First-principles data

HISS+SOC run on hexagonal Ca3 In1 N3(0001) surface (P6_3/m, hexagonal), 12.5 Å thick finished: computed VBM–CBM gap = 2.10 eV
GGA-PBEsol run on Al3 Ge2 Sc2, thin (100)-oriented layer, film thickness ~10 Å, plane indexed on the ordered lattice, Mg replacing the outermost Al atoms finished: computed VBM–CBM gap = 0.00 eV
HSE run on monoclinic Ge1 S3 Sc6 Se2(010) surface (C2/m, monoclinic), 5.6 Å thick finished: computed VBM–CBM gap = 0.00 eV
GGA-PBEsol run on monoclinic Ir1 P1 Sb1(010) surface (P2_1/c, monoclinic), 9.3 Å thick finished: computed VBM–CBM gap = 0.00 eV
r2SCAN+SOC run on tetragonal Ca2 Ga2 Sr1 (I4/mmm, tetragonal) finished: computed VBM–CBM gap = 0.00 eV
mBEEF run on orthorhombic Hf1 N4 Ti3 (Pmmm, orthorhombic) finished: computed VBM–CBM gap = 0.00 eV
HISS run on Au1 Bi1 Te1, thin (001)-oriented layer, film thickness ~10 Å, plane indexed on the ordered lattice, As replacing the outermost Bi atoms finished: computed VBM–CBM gap = 0.00 eV
HSE run on monoclinic As1 Bi1 P4 Y6 (C2/m, monoclinic) finished: computed VBM–CBM gap = 0.00 eV
vdW-DF-C09 run on HfTiMoNi (P4mm), (110) surface, 4.5 Å film finished: computed VBM–CBM gap = 0.00 eV
HSE run on Ag2AlBSe4 (I-4), (100) surface, 14.4 Å film finished: computed VBM–CBM gap = 1.51 eV
HSE run on Pt2CoPdNi4Si4 (I4mm) finished: computed VBM–CBM gap = 0.00 eV
HSE run on tetragonal Ir5 Mo1 V4(101) surface (P4/mmm, tetragonal), 5.4 Å thick finished: computed VBM–CBM gap = 0.00 eV
HSE run on SrNi2Ge (R-3m), (10-10) surface, 9.4 Å film finished: computed VBM–CBM gap = 0.00 eV
evGW@r2SCAN run on monoclinic Ag1 Cu1 Li10 O8 (C2/m, monoclinic) finished: computed VBM–CBM gap = 4.68 eV
HSE run on Mg4RhAu2Ag (R-3m), (11-20) surface, 9.1 Å film finished: computed VBM–CBM gap = 0.00 eV
HSE run on tetragonal Ir4 Pt1 V5(101) surface (P4/mmm, tetragonal), 10.7 Å thick finished: computed VBM–CBM gap = 0.00 eV